Computed values

Task: estimate the r2SCAN+U result for alpha-sodium ferrite.
Answer: D_calc 4.33 g/cm3 and E_compound − E_competing phases -53 meV atom⁻¹
In the lab, NaFeO2 (phase not stated) shows a density of 4.05 g/cm³.

Q: What does r2SCAN give for a (170) slab of MnCoB₃ (manganese cobalt boride) [No. 63]?
A: The specific surface energy is 2.1 J/m2.

Q: What does PBEsol give for CaRu2B2 [I4/mmm]?
A: The magnetic moment is 0.0 μ_B/atom.

Q: What does r2SCAN give for the (110) surface of Zr3Zn3C [Fd-3m]?
A: The specific surface energy is 2.0 J/m2.

Task: estimate the r2SCANh result for Zn12SnSi5O24 [P1].
Answer: theoretical lowest direct bandgap 4.02 eV, theoretical E_gap with SO coupling 4.02 eV, D_calc 4.45 g/cm3 and E_compound − E_competing phases 35 meV atom⁻¹

Q: What does r2SCAN+rVV10 give for intermetallic NbIn [No. 139]?
A: The elongation of the equilibrium morphology is 1.18, the Wulff shape flatness is 1, the dominant facet family's share of the equilibrium crystal shape (ECS) area is 20 %, the mean specific surface energy of the Wulff polyhedron is 1.599 J/m2, the energy of formation for a particle 5 nanometres in size is 0.210 eV atom⁻¹ and the Wulff crystal sphericity is 0.96.

Q: What does r2SCAN give for intermetallic Ta₃Co [No. 223]?
A: The magnetic moment is 0.0 μ_B/atom.

Q: What does HSEsol give for indium titanate [No. 62]?
A: The E_form is -2.3 eV atom⁻¹.

Q: What does r2SCAN give for InV₃O₉ (indium vanadium oxide) [No. 15]?
A: The shear modulus μ is 21 GPa and the tensile modulus is 52 GPa.

Task: estimate the r2SCAN+rVV10 result for a (131) slab of La₆As₅Te [No. 12].
Answer: specific surface energy 0.8 J/m2

Q: What does band alignment in G0W0 (on r2SCAN's bands) give for a (011̄2) slab of zinc carbodiimide [No. 166]?
A: The G₀W₀ ionisation potential (IP) is 6.76 eV and the electron affinity χ of the lowest-energy surface from G_0W_0 is 2.67 eV.

Q: What does r2SCAN give for rutile ZnF2 [P42/mnm]?
A: The D_calc is 4.96 g/cm3 and the crystal binding energy relative to isolated atoms is 3.67 eV atom⁻¹.
Measurements on it find a density of 4.95 g/cm³ (298 K) and a cohesive energy of 244.8 kcal/mol (298 K, atomization enthalpy).

Q: What does PBEsol give for Nb3Co3C [Fd-3m]?
A: The highest magnetic moment on any atom is 0.86 μB, the magnetisation μ0M is 0.17 T, the absolute spin polarisation at the Fermi level is 25 % and the min(E_non-FM) − EFM is 22 meV per magnetic atom.

Q: What does r2SCAN give for Cu11Al9 [P2/m]?
A: The volume is 14 A^3/atom.

Q: What does r2SCAN give for ZrCuSiP [No. 129]?
A: The theoretical band-gap energy is 0.0 eV.

Task: estimate the r2SCAN result for MnInAlSe₄ (manganese indium aluminum selenide) [No. 82].
Answer: compression modulus 34 GPa

Task: estimate the r2SCAN result for magnesium tin nitride [No. 33].
Answer: volume 14 A^3/atom

Q: What does BEEF-vdW, on RPBE's structures give for a (101̄0) slab of intermetallic AuZn₃ [No. 194] (slab: large) (remark: relaxed again to a volume 8% larger than its try's)?
A: The E_ads(Cl) from BEEF-vdW is -0.73 eV, the BEEF-vdW-computed energy of adsorption for OH is -0.04 eV and the BEEF-vdW adsorption energy of Cl relative to that of OH is -0.69 eV.

Q: What does r2SCAN give for Zn3V2TeO10 [P21/c]?
A: The D_calc is 4.48 g/cm3, the E_compound − E_competing phases is -7 meV atom⁻¹ and the crystal binding energy relative to isolated atoms is 4.74 eV atom⁻¹.
As measured, Zn3V2TeO10 (monoclinic) has a density of 4.447 g/cm³ (from X-ray cell).

Task: estimate the HSEsol result for NiZn₁₅Sn₁₆Sb₃₂ (nickel zinc tin antimonide) [No. 81] (non-spin-polarized).
Answer: volume 31 A^3/atom

Q: What does r2SCAN give for interstitial B in ZnHf3N2 [P63/mmc]?
A: The binding energy for single-B insertion is 1.46 eV, the relaxation volume of one B interstitial is -3.3 Å^3 and the change in total magnetic moment of the cell on adding one B atom is 0.00 μB.

Q: What does r2SCAN give for Pd5Al3 [Pbam]?
A: The shear modulus μ is 54 GPa and the tensile modulus is 146 GPa.

Task: estimate the r2SCAN result for erbium(III) phosphate [No. 141].
Answer: self-trapped hole level depth 1.64 eV and self-trapping energy of the hole polaron 0.52 eV

Task: estimate the r2SCAN result for Co₁₀GaB₃ (cobalt gallium boride) [No. 225].
Answer: theoretical band-gap energy 0.0 eV